First-principles data

crystal; symmetry; theory; elastic shear modulus [GPa]; modulus of elasticity in tension [GPa]; ν; density [g cm⁻³]; bulk modulus (K) [GPa]; elastic anisotropy (universal index)
cubic Ir₆Mg₂B; Fm3̄m, no. 225; DFT (r2SCAN); 109; 286; 0.31; 16; 253; 0.03
tetragonal AlZnPd₂La; P4/nmm, no. 129; DFT (r2SCAN); 16.7; 47.5; 0.42; 7.53; 99.2; 1.0